* Ag4Br3I (I-42m, no. 121), v_I⁰, 32-atom supercell, referenced to the pure elements: DFT (PBEsol) (remark: doubtful: the cell, or its vacuum, may be too small for this result) formation energy 2.2 eV
* wurtzite cadmium(II) telluride, Te_Cd⁰, supercell of 36 atoms, under tellurium-rich conditions: PET-MAD-S 1.6 (machine-learned potential) formation energy 1.6 eV
* LaRhZn11 (P-1, no. 2), v_Zn⁰ (next to 2 Rh and 8 Zn), 26-atom supercell, referenced to the pure elements: HSE06 hybrid DFT (remark: doubtful: it includes the strain energy of another functional's geometry) formation energy 1.4 eV
* Ta2WMoC4 (P3m1, no. 156), v_C⁰ (next to 3 Mo and 3 Ta), 32-atom supercell, referenced to the pure elements: HSE06 hybrid DFT (remark: doubtful: it includes the strain energy of another functional's geometry) formation energy 1.3 eV
* NaCaLuH6 (P-6, no. 174), Na_Ca⁰, 54-atom supercell, referenced to the pure elements: optB88-vdW (remark: doubtful: it includes the strain energy of another functional's geometry) formation energy 3.7 eV
* La2PtSe (P63/mmc), neutral Se vacancy, 32-atom cell, from the pure elements: DFT (PBEsol) formation energy 4.2 eV
* MgY2HfO6 (R3), neutral Y-on-Hf antisite, 40-atom cell, from the pure elements: r²SCAN-L (remark: doubtful: it includes the strain energy of another functional's geometry) formation energy 3.6 eV
* Mn2SnS6 (C2/m, no. 12), Mn_i⁰, 27-atom supercell, referenced to the pure elements: r²SCAN+rVV10 formation energy -1.4 eV
* VNbO4 (P-6m2, no. 187), Nb_V⁰, 24-atom supercell, referenced to the pure elements: r²SCAN+D3(BJ) (remark: doubtful: it includes the strain energy of another functional's geometry) formation energy -1.4 eV
* Y8SbTe4Se3 (R-3m, no. 166), v_Y⁰ (next to 3 Se and 3 Te), 32-atom supercell, referenced to the pure elements: MACE-MPA-0 (machine-learned potential) formation energy 0.8 eV
* Ga8P7As (R3, no. 146), v_P⁰ (site 1 of 3), 32-atom supercell, referenced to the pure elements: PET-OMat-S+D3(BJ) (machine-learned potential) formation energy 2.4 eV
* ZrPd2Si2 (Cmc21, no. 36), v_Zr⁰, 30-atom supercell, referenced to the pure elements: HSE06 hybrid DFT (remark: doubtful: it includes the strain energy of another functional's geometry) formation energy 3.6 eV
* V5GaGe2 (C2/c, no. 15), Va_V⁰ (6-fold site), 32-atom supercell, referenced to the pure elements: DFT (PBEsol) formation energy 2.5 eV
* AlSb (P42/mnm), neutral He interstitial, 32-atom cell, Al-rich: mBEEF (remark: doubtful: it includes the strain energy of another functional's geometry) formation energy 0.4 eV
* Bi3Se3O (P63/m, no. 176), Bi_Se⁰, 28-atom supercell, referenced to the pure elements: vdW-DF3-opt2 (remark: doubtful: it includes the strain energy of another functional's geometry) formation energy 1.0 eV
* LaScAl2 (Fm-3m), neutral Al vacancy, 64-atom cell, from the pure elements: DFT (PBEsol) formation energy 1.3 eV
* RuNi6Cu (P4/mmm, no. 123), v_Ru⁰, 32-atom supercell, referenced to the pure elements: r2SCAN meta-GGA (remark: doubtful: it includes the strain energy of another functional's geometry) formation energy 1.0 eV
* Hf6ZrC3N4 (C2/m, no. 12), v_Hf⁰ (next to 6 C), 42-atom supercell, referenced to the pure elements: r2SCAN meta-GGA formation energy 8.3 eV
* Sc3Pd2In4 (P-6, no. 174), Sc_Pd⁰ (next to 3 In and 6 Sc), 27-atom supercell, referenced to the pure elements: mBEEF (remark: doubtful: it includes the strain energy of another functional's geometry) formation energy 3.4 eV
* TiTa2NbC4 (P4/mmm), neutral Nb-on-Ti antisite, 32-atom cell, from the pure elements: HSE06 hybrid DFT (remark: doubtful: it includes the strain energy of another functional's geometry) formation energy 0.8 eV
* PbSnSSe (R3m, no. 160), v_S⁰ (next to 6 Pb), 32-atom supercell, referenced to the pure elements: r2SCAN meta-GGA (remark: doubtful: it includes the strain energy of another functional's geometry) formation energy 2.3 eV
* titanium(II) telluride (P4/nmm, no. 129), Ti_Te⁰, supercell of 32 atoms, under titanium-rich conditions: PET-MAD-S 1.6 (machine-learned potential) (remark: doubtful: it includes the strain energy of another functional's geometry) formation energy 1.1 eV
* Cd2Zn2Se3Te (Pm, no. 6), Li_i⁰, 32-atom supercell, referenced to the pure elements: HSE06 hybrid DFT (remark: doubtful: it includes the strain energy of another functional's geometry) formation energy 0.4 eV
* SnSi5 (P3m1, no. 156), Si_Sn⁰ (site 1 of 2), supercell of 36 atoms, under tin-rich conditions: DFT (PBEsol) formation energy -0.8 eV